DFT results

Σ9 (114)[1-10] symmetric tilt bicrystal of bcc Mo with interstitial H at the grain boundary, 0 K tensile test normal to the grain boundary with no lateral cell relaxation, one H atom for every 0.21 nm² of boundary, 36-site bicrystal model measuring 4.5 Å in its narrowest direction with a boundary every 14 Å by RPBE (remark: not checked against measurements; too small to tell from the scatter between runs) -> relative change in theoretical tensile strength from the clean GB 2.4 %
B interstitial at the Σ3 [1-10](111) symmetrical tilt boundary of bcc W, 0 K tensile test normal to the grain boundary with no lateral cell relaxation, one B atom for every 0.17 nm² of boundary, 30-site bicrystal model measuring 4.5 Å in its narrowest direction with a boundary every 14 Å by PBEsol (remark: not checked against measurements; too small to tell from the scatter between runs) -> relative change in theoretical tensile strength from the clean GB -6.2 %
Pb_Cu substitutional defect at the Σ5(210)[001] STGB in fcc Cu, 0 K tensile test normal to the grain boundary with no lateral cell relaxation, one Pb atom for every 0.14 nm² of boundary, 30-site bicrystal model measuring 3.6 Å in its narrowest direction with a boundary every 12 Å by PBEsol (remark: not checked against measurements) -> relative change in theoretical tensile strength from the clean GB -51.1 %